Q: What does rev-vdW-DF2//r2SCAN+rVV10 give for the reaction Ni* + 2 Cl* + 2 CO(g) → NiCl2(CO)2(g) at the added Ni atom (originally bonded to 4 Cl) on NiCl2(10-14) with one added NiCl2 unit (1.44 nm² cell) (remark: not checked against measurements; its electronic state is in doubt)?
A: The total reaction energy per atom removed is -1.25 eV.